First-principles data

We ran DFT (PBEsol) on orthorhombic Al5GaP6 (space group No. 25) (lattice parameters set to GaAl5As6 values) and found that its computed band gap is 1.64 eV.
When tetragonal AlRu3Ti2 (space group No. 123) (+3.6% (001) biaxial strain) is calculated with hybrid DFT (HSE06), the computed band gap is 0.00 eV.